Computed values

We ran HSE06 on ordered Cs0.5Rb0.5Li2As (Pmm2) and found that its calculated minimum direct band gap is 1.365 eV.
When Cs2SnCl4I2 (I4/mmm) is calculated with PBEsol, the wavenumber of the lowest-lying optical phonon at the Brillouin zone centre (negative if imaginary) is 16.25 1/cm, the reflectivity at 589 nm is 14.29 %, the index of refraction at 589 nm is 2.188, the extinction coefficient at 589 nm is 0.219, the index of refraction at 193 nm is 2.172 and the extinction coefficient at 193 nm is 0.998.
We ran LDA on Pd2CuSn (Fm-3m) (keeping the Ni2CuSn lattice) (remark: without LO-TO splitting) and found that its top zone-centre optical mode is 270 1/cm.
When SiCl3 (R-3) (+2.25% shear strain between [1-100] and [11-20]) is calculated with rev-vdW-DF2, the calculated VBM–CBM gap is 4.95 eV.
We ran r2SCAN on Ag2CuAlSe4 (I-4) (uniaxial strain ∥ [001]: +2.4%) and found that its cell parameter a is 5.769 Å, its lattice constant c is 11.45 Å, its calculated density is 5.423 g/cm^3, its nearest-neighbor distance averaged over all atoms is 2.441 Å, its min. Ag–1NN distance is 2.597 Å and its distance from silver to the furthest atom in its first coordination sphere is 2.604 Å.
We ran r2SCAN+D3(BJ) on C6H4Br2O2Se (Pc) (at 1 GPa) (remark: without LO-TO splitting) and found that its top zone-centre optical mode is 3156 1/cm.
When MnSn4 (Fmmm) is calculated with MACE-MPA-0 (machine-learned potential), the modulus of rigidity (Hill average) is 22.85 GPa, the Hill-averaged Young's modulus is 57.48 GPa, the Poisson's ratio from the Hill-averaged bulk and shear moduli is 0.258, the longitudinal wave velocity of the polycrystalline aggregate is 3.172 km/s, the transverse acoustic velocity vT in polycrystalline form is 1.812 km/s and the Debye temperature (elastic) is 204.3 K.
When HfPt8 (I4/mmm) is calculated with PET-OMat-S (machine-learned potential), the elastic constant C44 is 102.7 GPa, the Poisson's ratio from the Hill-averaged bulk and shear moduli is 0.349, the longitudinal wave velocity of the polycrystalline aggregate is 4.052 km/s, the transverse acoustic velocity vT in polycrystalline form is 1.949 km/s and the Debye temperature (elastic) is 259.2 K.
We ran vdW-DF-C09 on LiCd2GaTe4 (I-42m) and found that its volume is 32.5 Å3/atom.
We ran r2SCAN on Ag2Sn2Te3 (P21/c) (remark: doubtful: it includes the strain energy of another functional's geometry) and found that its formation energy is -0.06 eV/atom.
We ran PBEsol on PtNiSi2 (Pm) (-1.6% (001) biaxial strain) and found that its near-Fermi-level density of states (DOS, window half-width ≈ 0.4 eV) is 0.298 states/eV per atom, its strain-induced change in total energy is 6.427 meV per atom and its average in-plane normal stress (+ tensile, − compressive) is -4.827 GPa.
When Ca2TeF2 (P-3m1) ((11-20) in-plane biaxial strain of -1.5%, no out-of-plane cell relaxation) is calculated with PBEsol, the average electron effective mass is 0.55 m_e.
We ran HSE06 on MgPb3S2SeTe (I4mm) (under uniaxial strain of +1.6% in the [110] direction, other dimensions fixed) and found that its calculated VBM–CBM gap is 1.21 eV.
When C22H14N2 (P21/c) is calculated with TASK (remark: doubtful), the direction-averaged hole mass mh (harmonic mean) is 3.235 m_e.
We ran PET-MAD-S 1.6 (machine-learned potential) on Ti2Te (P63/mmc) and found that its bulk elastic modulus is 99 GPa.
We ran LAK on 2H-niobium diselenide (remark: doubtful: it includes the strain energy of another functional's geometry) and found that its formation energy is -0.89 eV/atom.